DFT results

r2SCAN gives an In atom (bonded to 5 O at 2.00 to 2.32 Å) in amorphous In-Ga-Zn oxide (In:Ga:Zn = 2:1:1) (defect-free, quenched sample 5) (remark: such values missed their lab check, which had only other elements; a learned potential made the glass) a quadrupole coupling C_Q of ¹¹⁵In of -285 MHz and a field-gradient asymmetry η of 0.70.